Calculated properties

formula & system & functional & remark & desorption energy of the volatile etch product [eV] \\
\hline
NiCl₂(10-14) & reaction Ni(CH3)* + Cl* → Ni vacancy + NiCl(CH3)(g) at a top Ni atom (originally bonded to 5 Cl), 1.44 nm² supercell & r2SCAN+rVV10 & not checked against measurements; another spin state is close in energy & 2.75 \\